We ran HSE06 on r2SCAN+rVV10 geometries on single-layer PtS₂ stacked on polar single-layer CuBiP₂S₆ (√3×√3 supercell stacked on 1×1 with a 30° rotation, lattice mismatch taken up by the polar layer, whose dipole points away from the PtS₂ on its side without Cu) (remark: not checked against measurements) and found that its conduction band minimum of PtS₂ relative to the vacuum level below the polar layer is -3.967 eV.